Computed values

Ga3In3S2Se4 in Cm, #8 / r2SCAN+D3(BJ) / mean interlayer d-spacing: 8.241 Å
S4SnV in C2/m, #12 / rVV10 / mean interlayer d-spacing: 5.561 Å
NbS6TaW in Cm, #8 / PBE+D3(BJ) / mean interlayer d-spacing: 5.931 Å
ordered Cd0.5Zn0.5PS3 in C2, #5 / PBE+D3(BJ) / mean interlayer d-spacing: 6.424 Å
ordered MoSe0.5Te1.5 in P21/m, #11 / rev-vdW-DF2 / mean interlayer d-spacing: 7.005 Å
HfS2Se2Sn in P2/m, #10 / PBE+D3(BJ) / mean interlayer d-spacing: 5.905 Å
AlCl3 in C2/m, #12, nanosheet, 2-layer stack / r2SCAN+D3(BJ) (remark: doubtful) / mean interlayer d-spacing: 5.827 Å
NbWS2Se2 in Cm / PBE+D3(BJ) / mean interlayer d-spacing: 6.059 Å
ordered Cd0.75Zn0.25Cl2 in C2/m, #12 / PBE+D3(BJ) / mean interlayer d-spacing: 5.866 Å
ordered MoS1.5Se0.5 in Cm, #8 / PBE+D3(BJ) / mean interlayer d-spacing: 6.134 Å
Bi2InSbS2Te4 in Pm / PBE+D3(BJ) / mean interlayer d-spacing: 9.672 Å
Mo2S5SeTa in Cm, #8 / PBE+D3(BJ) / mean interlayer d-spacing: 5.927 Å
BiS3Sb3Te3 in Cm, #8 / r2SCAN+D3(BJ) / mean interlayer d-spacing: 9.932 Å
Sb2SeTe2 in Pm, #6 / PBE+D3(BJ) / mean interlayer d-spacing: 9.790 Å
ordered Sb2S0.5SeTe1.5 in Cm, #8 / PBE+D3(BJ) / mean interlayer d-spacing: 9.618 Å
PtSe6SnTi in Cm, #8 / PBE+D3(BJ) / mean interlayer d-spacing: 5.764 Å